Calculations on an O vacancy (charge 0; 2.0 Å into the amorphous InGaZn4O7 from the interface; nearest its centre are Zn at 1.6 Å, Ga at 2.0 Å and Zn at 2.0 Å) in a stack of amorphous InGaZn₄O₇ with an amorphous HfO₂ overlayer with PBEsol on HSE06 geometries (remark: atoms' shifts narrowly missed their lab check; one small model of the interface; includes a wider rearrangement of the stack; atoms move off their sites) yield an initial-state contribution to the defect-induced In 3d binding-energy shift of an atom 3.6 Å from the defect's center of 0.11 eV, a change in O 1s binding energy on introducing the defect (initial-state model, single-atom value, 3rd highest among 3 kinds of site 3.6 Å from the defect centre) of -0.83 eV, an initial-state ΔBE(O 1s) due to the defect (single atom, 2nd highest ΔBE of 3 site types 3.6 Å from defect center) of -0.06 eV and a defect-induced ΔEB(O 1s) (initial state, one atom 3.6 Å from the defect center, highest of 3 distinct values there) of 0.03 eV.